Computed values

hydroxylated m-HfO₂(1̄11) slab with 2.3 singly coordinated and 2.3 bridge-bonded OH groups per nm² of surface, C atom (bonded to 2 H, N and C) of intact adsorbed (3-aminopropyl)triethoxysilane, coverage 0.76 per nm²; HSE06 ΔSCF on r2SCAN+rVV10 geometries (remark: its lab check passed, but had no case like this; partly dissociated, with a bond stretched by over 18%; a bond of the surface opens); C 1s XPS binding energy referred to the vacuum level of the surface before adsorption and calibrated to a single measured peak 291.11 eV
amorphous phase of In-Ga-Zn-O with 10:1:1 cation stoichiometry, O atom (bonded to 2 In and 1 Ga at 1.83 to 2.10 Å), defect-free, quenched sample 1; LAK on r2SCAN geometries (remark: such values missed their lab check; a learned potential made the glass); oxygen-17 quadrupolar coupling C_Q 4.49 MHz
gaseous ZnMe2(C2H4); PBE0-D3(BJ); min. d(Zn-C) (central atom–ligand) 1.931 Å; longest Zn–C coordination distance at the Zn center 3.222 Å; IAO charge on the central Zn 1.19 e; net atomic charge of the central zinc atom by Bader partitioning 0.82 e
AlAs, O incorporated on the As sublattice, charge -1, atom: Al with 1 O at 1.98 Å, 3 As at 2.62 to 2.86 Å and 1 Al at 2.75 Å, 2.0 Å from the defect; PBEsol ΔSCF on r2SCAN geometries (remark: such values missed their lab check, which had only other elements); Al 2p core-level shift (CLS) referenced to the ideal bulk crystal 0.07 eV
the gas-phase reaction HfF(OMe)3 → Hf(OMe)3 + F; a collision-limit estimate on r2SCAN-D4//PBE0-D3(BJ) (remark: not checked against measurements); log10 k_∞ (s⁻¹), upper bound, 200 °C -53.4; log10 k_∞ (s⁻¹), upper bound, 300 °C -40.7; log10 k_∞ (s⁻¹), upper bound, 400 °C -31.8
Ru(0001) slab with an ordered (2×2) overlayer of O adatoms in threefold hcp positions (¼ monolayer), N atom (bonded to N and O) of intact adsorbed N2O, coverage 0.99 per nm²; r2SCAN ΔSCF on r2SCAN+rVV10 geometries (remark: at best metastable, as a reacted form is lower); N 1s binding energy (referenced to the Fermi level, calibrated to one measured line) 402.85 eV
gas-phase dissociative ionization e⁻ + GaMe2(OiPr) → GaMe2 + OiPr⁺ (rearranged) + 2 e⁻; r2SCAN-D4//ωB97X-D3(BJ) (remark: not checked against measurements); 0 K thermochemical threshold energy 9.62 eV
beta-Si₃N₄, C incorporated on the N sublattice complexed with P incorporated on the Si sublattice, charge -1, spin 1/2, on the N site with 3 Si at a mean 1.74 Å, about Cs symmetry, nucleus: P with 1 C at 1.71 Å and 3 N at 1.73 to 1.82 Å, part of the defect and with the most spin; r2SCAN on HSE06 geometries (remark: this charge is never the stable one); spin density integrated over the atom's Voronoi cell 0.404 electrons
amorphous Ga-Zn mixed oxide with a molar Ga-to-Zn ratio of 1:2, O atom (bonded to 4 Zn; 3.05 Å from the defect) at an O vacancy (charge 0; the missing O was bonded to 4 Zn; nearest metals Zn at 1.5 Å, Zn at 1.5 Å, Zn at 1.8 Å, Ga at 2.9 Å and Zn at 3.0 Å); HSE06 on r2SCAN geometries (remark: such values missed their lab check; a learned potential made the glass); oxygen-17 quadrupolar coupling C_Q -2.92 MHz
the gas-phase ligand exchange Co(CH2CHCH2)(CO)3 + AlH3 → CoH(CO)3 + AlH2(CH2CHCH2); transition-state theory with Eckart tunneling on ωB97M-V//ωB97X-D3(BJ) (remark: not checked against measurements); log10 of the high-pressure-limit rate constant (cm³ molecule⁻¹ s⁻¹) at 100 °C -19.3; log10 of the high-pressure-limit rate constant (cm³ molecule⁻¹ s⁻¹) at 200 °C -17.9; log10 of the high-pressure-limit rate constant (cm³ molecule⁻¹ s⁻¹) at 300 °C -17.0; log10 of the high-pressure-limit rate constant (cm³ molecule⁻¹ s⁻¹) at 400 °C -16.3
bare Mo(110), F atom (bonded to 3 Mo of the surface) of adsorbed atomic F, coverage 0.89 per nm²; RPBE ΔSCF on r2SCAN+rVV10 geometries (remark: its lab check passed, but had no case like this); F 1s binding energy (referenced to the Fermi level, calibrated to one measured line) 684.59 eV
an SnS-type monolayer of SnS, at +2% strain along the zigzag axis with the other axis held, relaxed from a polar start; DFT-r2SCAN (remark: not checked against measurements); valence band edge referenced to the upper vacuum level -5.054 eV; conduction band edge E_c relative to the vacuum level on the upper side -3.033 eV
SiHCl₃ + HCl → SiCl₄ + H₂ (gas-phase protonolysis); r2SCAN-D4//ωB97X-D3(BJ) (remark: the same calculation in ωB97M-V missed its lab check on activation energies); enthalpy of the singlet transition state relative to the separated reactants at 298 K 154.0 kJ mol⁻¹
hexagonal Pd₂Si (P6̄2m), r2SCAN structure; LAK + Boltzmann transport with a constant mean free path (remark: not checked against measurements); three-axis average of the transverse orbital MR at a field-mean free path product of 100 T nm 1.9 %; three-axis average of the transverse orbital MR at a field-mean free path product of 1000 T nm 50 %; longitudinal Lorentz-force magnetoresistance Δρ/ρ_0 (three-axis mean, B × mean free path = 100 T nm) 0.54 %; longitudinal Lorentz-force magnetoresistance Δρ/ρ_0 (three-axis mean, B × mean free path = 1000 T nm) 12 %
amorphous SiO2 with 4.1 Si-CH3 per nm², O atom (in O2; bonded to O, and to Si of the surface) of reacted O3 (split into CH3O (with CH3 from the slab, with no bond to the surface) and O2 (on C and Si)), coverage 0.69 per nm²; r2SCAN ΔSCF on r2SCAN+rVV10 geometries (remark: not checked against measurements; one small patch, and a learned potential made the glass; other products may be lower); O 1s binding energy shift relative to O bonded to O in gas-phase O₃ -3.67 eV; initial-state component of the O 1s binding-energy shift with respect to O bonded to one other O in the free O₃ molecule -2.12 eV; final-state contribution to the O 1s core-level shift relative to O bonded to O in gas-phase O₃ -1.55 eV
zinc- and silicon-codoped wurtzite GaN, with 4.17% and 4.17% of cation sites occupied, respectively, stress-free, one quasi-random Ga44Zn2Si2N48 cell, single domain; DFT-HSE06 (remark: the same calculation in r2SCAN+rVV10 missed its lab check); piezoelectric coefficient d33 2.6 pm/V; piezoelectric coefficient d31 -1.3 pm/V; piezoelectric coefficient d15 -2.9 pm/V; d33,f with in-plane substrate clamping, along c 1.91 pm/V
cubic Li₃Tl (Fm3̄m), r2SCAN structure; DFT-PBEsol; mean Fermi velocity v_F 8.93 ×10⁵ m/s
amorphous phase of In-Ga-Zn-O with 4:2:3 cation stoichiometry, O atom (bonded to 2 In and 1 Ga at 1.87 to 2.22 Å), defect-free, quenched sample 1; DFT-r2SCAN (remark: such values missed their lab check; a learned potential made the glass); oxygen-17 quadrupolar coupling C_Q 2.15 MHz; asymmetry η_Q of the quadrupole coupling tensor 0.84
pre-reaction complex of the gas-phase ligand exchange PtF₆ + AlH₃ → PtHF₅ + AlH₂F, triplet; ωB97X-D3(BJ); Pt-F internuclear distance for the bond broken in going from reactants to products 2.02 Å; Pt-F MBO (bond broken on reaction) 0.40; Al-H internuclear distance for the bond broken in going from reactants to products 1.67 Å; Al-H MBO (bond broken on reaction) 0.69; r_Pt–H (bond formed during the reaction) 3.94 Å; Pt-H MBO (bond formed on reaction) 0.00
GaAs, Co incorporated on the Ga sublattice; r2SCAN with HSE06 band edges (remark: a further charge may be stable; this method missed its lab check); highest thermodynamically stable charge state 0.00 e; q_min (lowest stable charge state) -1 e
low-density amorphous structure of InGaZnO₄ at 5.53 grams per cubic centimetre, O atom (neighbours Ga at 1.83 Å (which has 4 O), Zn at 1.88 Å (4 O), Zn at 1.92 Å (3 O); 2.6 Å from the defect) at interstitial H (charge 0; as H on metal; nearest metals Zn at 1.7 Å, Zn at 1.8 Å, Ga at 3.1 Å, Zn at 3.4 Å and Ga at 3.6 Å); LAK on r2SCAN geometries (remark: a learned potential made the glass; the structure isn't a minimum in HSE06; this form is never the stable one in HSE06); one-third of the trace of the ¹⁷O hyperfine tensor -27.9 MHz; principal ¹⁷O hyperfine coupling constant of smallest magnitude -13.6 MHz; principal value of A(¹⁷O) with the second-largest magnitude -13.8 MHz; principal ¹⁷O HFCC (largest in magnitude) -56.3 MHz
TiF₄ + HI → TiF₃I + HF (gas-phase protonolysis); ωB97X-D3(BJ); ΔS‡ (298 K, 1 bar, singlet path, vs. separated reactants) -129.5 J/(mol K); vibrational zero-point component of Δ‡H on the singlet PES referenced to the separated reactants -0.1 kJ mol⁻¹
1.5×10²¹ cm⁻³ C-doped Si₃Ge (P-4m2 host, Ge-site dopant fraction 12.5%), ordered alloy, periodic array of neutral dopants, at the undoped r2SCAN lattice, no spin-orbit coupling; TASK on r2SCAN geometries (remark: not checked against measurements); ratio of doped to pristine conduction band velocity where E_F would lie with one electron per dopant, corrected for the array's zone folding 0.95; Bloch spectral weight of the unfolded CB where E_F would lie if each dopant donated one electron 88 %; projection of the conduction band onto C atoms at the Fermi energy for one electron per dopant atom 4.4 %; projected weight of the undoped conduction band on the atom to be replaced, at the level one electron per dopant would reach 4.5 %
GaF₃(011̄2) at its fivefold site, reaction Ga* + F* + Zn(C2H5)2(g) → Ga(C2H5)* + ZnF(C2H5)(g) at a top Ga atom (originally bonded to 5 F), 2.01 nm² cell; HSE06-D3(BJ)//r2SCAN+rVV10 (remark: not checked against measurements; a state may be metastable); ΔE of ligand uptake 0.16 eV